Mg2Cu4SnSi (space group P-6m2), 1 + 1 superlattice by SCAN -> density of states within about 0.4 eV of the Fermi energy 0.218 states/eV per atom
GaSbAl2N2As2 (space group P3m1, #156), superlattice with a 1 + 1 repeat by LDA -> density of states within about 0.4 eV of the Fermi energy 0.138 states/eV per atom
Ti4Si3Ge (space group Pmmm, #47) by MS2 -> density of states within about 0.4 eV of the Fermi energy 0.557 states/eV per atom
CoPdNi2Ge2Si2 (space group Pm, #6), superlattice with a 1 + 1 repeat by vdW-DF-C09 -> density of states within about 0.4 eV of the Fermi energy 0.322 states/eV per atom
TiMoC (space group P3m1) by BLYP -> density of states within about 0.4 eV of the Fermi energy 0.610 states/eV per atom
Ru2RhNiAl4 (space group Pmm2, #25) by WC -> density of states within about 0.4 eV of the Fermi energy 0.322 states/eV per atom
Pd2SiGe (space group Pmc21, #26), superlattice with a 1 + 1 repeat by optB88-vdW -> density of states within about 0.4 eV of the Fermi energy 0.278 states/eV per atom
V3Mn3Pb2 (space group P-6m2, #187) by PBE -> density of states within about 0.4 eV of the Fermi energy 0.822 states/eV per atom, degree of spin polarisation around EF 22.66 %, maximum atom-resolved spin moment 1.268 μB